{"compound": "paraguanajuatite (Bi₂Se₃)", "system": "silver in an interstitial position", "method": "DD-RSH-CAM", "nearest-neighbour Ag–Se distance, charge state +1 [Å]": 2.81}